Calculated properties

## Ta4InC2P [P-6m2]
MACE-MPA-0 (machine-learned potential) results
elastic stiffness coefficient c44: 106.5 GPa
ν_H: 0.285
longitudinal wave velocity of the polycrystalline aggregate: 5.345 km s⁻¹
polycrystalline transverse sound velocity: 2.931 km s⁻¹
θ_D from the mean sound velocity: 398.2 K

## TiHf4AlC2 [P-6m2]
TM results
formation energy per atom: -0.63 eV per atom

## In2Al2S2TeSe [Pm]
DFT (PBEsol) results
average electron effective mass: 0.33 m_e

## La6N2O2Se3S [Cm]
r2SCAN meta-GGA results
ρ: 5.713 g/cm3
mean nearest-neighbour distance: 2.523 Å
lattice parameter a: 16.21 Å
lattice constant b: 4.141 Å
c-axis lattice parameter: 10.13 Å
lattice parameter β (conventional cell): 96.21 degrees

## Ga4AlP4As [Imm2], -1.6% biaxial strain in the (010) plane
r2SCAN meta-GGA results
lattice parameter a: 3.828 Å
lattice constant b: 3.926 Å
c-axis lattice parameter: 27.04 Å
ρ: 4.125 g/cm3
mean nearest-neighbour distance: 2.351 Å
minimum first-shell coordination distance d_min of Ga: 2.342 Å

## PtNiGeSi [Pmm2], at 5 GPa
WC results
calculated bandgap: 0.00 eV

## Sc4HfCu [P4/mmm]
PET-OMat-S (machine-learned potential) results
modulus of rigidity (Hill average): 29.15 GPa
E_Hill: 75.97 GPa
elastic stiffness coefficient c11: 101.6 GPa
elastic stiffness coefficient c12: 36.44 GPa
elastic stiffness coefficient c13: 53.37 GPa
elastic stiffness coefficient c33: 89.27 GPa

## VCo [Pm-3m], on the lattice of VRu
DFT-LDA results
DOS within ~0.2 eV of E_F: 1.323 states/eV per atom
average v_F: 2.238 10⁵ m/s
degree of spin polarisation around E_F: 59.58 %
maximum local spin moment: 1.230 μB

## MgPt5P [P4/mmm]
DFT (PBEsol) results
resistivity ρ at 300 K: 14.9 uOhm cm

## tialite (Al2TiO5), +2.4% uniaxial strain along [010]
r2SCAN meta-GGA results
V/N: 10.3 Å³ per atom

## Mg3ZnO4 [P3m1]
r2SCAN meta-GGA results
orientation-averaged phonon thermal conductivity at 300 K: 41.44 W/(m·K)
κ_lat ⊥ c at 300 K: 51.85 W/(m·K)
c-axis component of the lattice thermal conductivity tensor at 300 K: 20.63 W/(m·K)
directionally averaged lattice thermal conductivity at 300 K without isotope scattering: 45.17 W/(m·K)

## Li2MgCdSb2 [P-4m2]
DFT (PBEsol) results
elastic stiffness coefficient c13: 27.29 GPa
elastic stiffness coefficient c33: 66.96 GPa
elastic stiffness coefficient c44: 29.13 GPa
ν_H: 0.244
longitudinal wave velocity of the polycrystalline aggregate: 4.059 km s⁻¹
polycrystalline transverse sound velocity: 2.363 km s⁻¹

## InP, +3.6% shear strain between [110] and [001]
PET-OMAD-S (machine-learned potential) results
strain energy E_s: 4.501 meV atom⁻¹
shear stress τ: 1.552 GPa

## HfNb2Ni6Ga3 [Immm]
BEEF-vdW results
remark: doubtful: the cell and its end members may not have kept one structure
enthalpy of mixing ΔH_mix from the Fm-3m end members NbNi2Ga and HfNi2Ga: -3.794 meV atom⁻¹

## Sr2HfPtO6 [C2/m], +3% biaxial strain in the (001) plane, other dimensions held
DFT (PBEsol) results
total (electronic + ionic) dielectric constant: 27.4

## MgAu2GeS4 [I-4]
DFT (PBEsol) results
maximum phonon frequency at Γ (simulation cell): 359.4 cm^-1

## tetragonal BaWO4, at 3 GPa
HSE03+SOC results
calculated minimum direct band gap: 6.080 eV

## Lu3ScN2O3 [Cm]
DFT (PBEsol) results
V/N: 13.8 Å³ per atom

## Cs3RbTe2 [P-4m2]
r²SCAN+D3(BJ) results
total (electronic + ionic) dielectric constant: 5.7

## CaHP [Pnma]
HSE06 hybrid DFT results
calculated bandgap: 1.47 eV

## Ge3Si2C3 [Fmm2]
PET-MAD-S 1.6 (machine-learned potential) results
remark: without LO-TO splitting
highest Γ-point phonon frequency: 734 cm^-1

## NaLiTe [F-43m]
HSE06 hybrid DFT results
calculated bandgap: 3.31 eV

## MgZn5TeSSe4 [Cm]
r2SCAN meta-GGA results
hole effective mass (harmonic mean over directions): 0.480 m_e
maximum phonon frequency at Γ (simulation cell): 360.2 cm^-1
enthalpy of mixing ΔH_mix from the Cm end members MgZn5S2Se4 and MgZn5Te2Se4: 20.17 meV atom⁻¹

## B3As2Sb [I-4m2], -1% biaxial strain in the (001) plane
GW (G₀W₀@PBEsol) results
calculated minimum direct band gap: 1.462 eV

## LiCo2Si [Fm-3m]
AM05 results
remark: without LO-TO splitting
highest Γ-point phonon frequency: 561 cm^-1

## Cd3MgS4 [Amm2]
HISS results
calculated bandgap: 3.03 eV

## Mg6ZnO7 [R-3m]
rigid-ion Morse (force field) results
elastic stiffness coefficient c44: 99.47 GPa
ν_H: 0.251
longitudinal wave velocity of the polycrystalline aggregate: 8.715 km s⁻¹
polycrystalline transverse sound velocity: 5.027 km s⁻¹
θ_D from the mean sound velocity: 785.7 K

## Cs3NaAuI2Cl [Pm]
r2SCAN meta-GGA results
calculated bandgap: 3.67 eV

## BaAgAuF6 [C2]
DFT-LDA results
formation energy per atom: -2.15 eV per atom

## ScNi2Ga2 [I4/mmm]
SevenNet-0 (machine-learned potential) results
formation energy per atom: -0.50 eV per atom

## CdZnSi2SbP3 [P1], at 8 GPa
SevenNet-l3i5 (machine-learned potential) results
V/N: 20.4 Å³ per atom

## Ti4S5Te3 [P3m1], +1.2% uniaxial strain along [11-20]
DFT-LDA results
DOS within ~0.4 eV of E_F: 0.543 states/eV per atom
strain energy E_s: 0.945 meV atom⁻¹
axial stress under uniaxial loading (tensile positive): 1.123 GPa